Calculated properties

DFT-PBEsol predicts that NbZrO$_4$ [P-4m2, No. 115] ((001) plane strained biaxially by +1.5%, remaining dimensions unchanged) (remark: doubtful: the average over energy may be far from the value at the Fermi level itself, and can even change the other way) has a density of states within about 0.2 eV of the Fermi level of 0.636 states/eV per atom.
DFT (LDA) predicts that SnCdSe$_2$ [P3m1, No. 156] (at the lattice parameters of CdZnSe$_2$) has a density of states within about 0.2 eV of the Fermi level of 0.238 states/eV per atom and a mean Fermi velocity of 5.701 10⁵ m/s.
DFT-PBEsol predicts that Mn$_2$CuScS$_4$ [P4/mmm, No. 123] has a density of states within about 0.2 eV of the Fermi level of 0.513 states/eV per atom, a spin polarisation near the Fermi level of 35.00 % and a largest spin moment on one atom of 1.186 μB.
revPBE gives PbGeCSi [R3m, No. 160] a density of states within about 0.2 eV of the Fermi level of 0.416 states/eV per atom and a mean Fermi velocity of 8.282 10⁵ m/s.
DFT-r2SCAN predicts that TaNbCo6 [P4/mmm] (at 12 GPa) has a density of states within about 0.2 eV of the Fermi level of 0.814 states/eV per atom.
DFT (LDA) predicts that RuBiO$_3$ [R3m, No. 160] has a density of states within about 0.2 eV of the Fermi level of 0.560 states/eV per atom.
LDA (VWN) gives Sn$_2$Cu$_3$Ni$_3$ [R3m, No. 160] (at p = 3 GPa) a density of states within about 0.2 eV of the Fermi level of 0.444 states/eV per atom.
DFT-r2SCAN predicts that GeAs$_2$S$_2$Te$_2$ [I-4m2, No. 119] (at the lattice parameters of GeSb$_2$S$_2$Te$_2$) (remark: doubtful) has a density of states within about 0.2 eV of the Fermi level of 0.340 states/eV per atom.
DFT (LDA) gives In$_4$BAsSb$_4$ [R-3m, No. 166] a density of states within about 0.2 eV of the Fermi level of 0.498 states/eV per atom.
DFT-PBE gives CoMoSi [F-43m, No. 216] a density of states within about 0.2 eV of the Fermi level of 1.254 states/eV per atom, a mean Fermi velocity of 1.870 10⁵ m/s and a largest spin moment on one atom of 0.341 μB.
DFT-PBE gives Sn$_2$Au$_3$Ni$_3$ [Pm, No. 6] (ε$_{biax}$ = -0.5% in the (001) plane) (remark: doubtful: the average over energy may be far from the value at the Fermi level itself, and can even change the other way) a density of states within about 0.2 eV of the Fermi level of 0.571 states/eV per atom.
DFT-PBE predicts that Zr$_3$HfN$_4$ [Pm-3m, No. 221] has a density of states within about 0.2 eV of the Fermi level of 0.324 states/eV per atom.